First-principles data

r2SCAN gives KLiCdS<sub>2</sub> [#12] a CBM effective mass of 0.30 m_e.